Computed values

monoclinic hafnium dioxide (space group P2_1/c), titanium atom occupying a hafnium lattice site paired with a zirconium atom occupying a hafnium lattice site by HSE06 → net magnetic moment of the defect with charge +1 1 μ_B, net magnetic moment of the defect with charge 0 0 μ_B, net magnetic moment of the defect with charge -1 1 μ_B, net magnetic moment of the defect with charge -2 2 μ_B
alpha-aluminium oxide, carbon atom occupying an aluminum lattice site paired with a carbon atom occupying an aluminum lattice site by HSE06 (remark: C_Al–C_Al(-4) may not be converged) → net magnetic moment of the defect with charge -4 0 μ_B
HfZrO4 (space group Pc), Al on Hf's site next to Sr on Hf's site, an ordered alloy by HSE06 (remark: the host may rearrange around Al_Hf–Sr_Hf(0)) → net magnetic moment of the defect with charge 0 1 μ_B
baddeleyite (zirconium oxide), germanium atom occupying a zirconium lattice site paired with a zirconium vacancy by HSE06 (remark: the host may rearrange around Ge_Zr–v_Zr(-2)) → net magnetic moment of the defect with charge -2 0 μ_B